{"formula": "TiAuIn", "sg": "No. 216", "case": "(001)-plane biaxial strain: +1%", "xc": "mBJ", "calculated band gap [eV]": 0.5}
{"formula": "Zr2ZnIn", "sg": "No. 139", "xc": "HISS", "calculated band gap [eV]": 0.0}
{"formula": "YTe", "sg": "P4/nmm", "xc": "DFT (r2SCAN)", "density [g/cm³]": 6.146, "mean distance to the nearest neighbour [Å]": 3.081, "lattice constant a [Å]": 4.267, "lattice constant c [Å]": 6.426, "mean distance from the Y site to its 10 nearest neighbours [Å]": 3.433}
{"formula": "CaMgAu2Sn", "sg": "No. 119", "xc": "hybrid DFT (HSE06)", "energy of formation [eV per atom]": -0.6}